{"formula": "tantalum carbosulfide", "case": "neutral missing C atom in a sheet, supercell size: 35 atoms", "xc": "DFT-r2SCAN", "density of states within about 0.4 eV of the Fermi level [states/eV per atom]": 0.313}
{"formula": "L12 FePd3", "sg": "Pm-3m", "case": "Mo substituting for Fe, 1 in 8", "xc": "optB86b-vdW", "density of states within about 0.4 eV of the Fermi level [states/eV per atom]": 1.106, "spin polarisation near the Fermi level [%]": -45.40, "largest spin moment on one atom [μB]": 3.303}